At the r2SCAN-L level, PdAuIn2 in P4/mmm (at 10 GPa) shows a density of states within about 0.2 eV of the Fermi level of 0.245 states/eV per atom and a mean Fermi velocity of 11.27 10⁵ m/s.
According to EAM (force field), B19 TiPt in Pmma (-2% biaxial strain in the (001) plane) has a lowest optical phonon at the zone centre (negative if imaginary) of 57.74 cm⁻¹.